Rh₂Pt₆B (Fm-3m, No. 225) | r2SCAN | E_form -0.01 eV/atom
Sr₂FeMoO₆ (I4/m, No. 87) | PBE | E_form -2.29 eV/atom
Hf₂OF₆ (I4/mmm, No. 139) | PBE | E_form -3.59 eV/atom
NaSbSe₂ (C2/c, No. 15) | r²SCAN+rVV10 | E_form -0.75 eV/atom
Hf₂B₂O₇ (C2/m, No. 12) | PBE | E_form -2.86 eV/atom
Cr3OsB2 (Cm) | r2SCAN | E_form -0.25 eV/atom
CaIn2As2 (P63/mmc) | r2SCAN | E_form -0.78 eV/atom
Ca₂GdO₂(BO₃) (C2/m, No. 12) | r2SCAN | E_form -3.26 eV/atom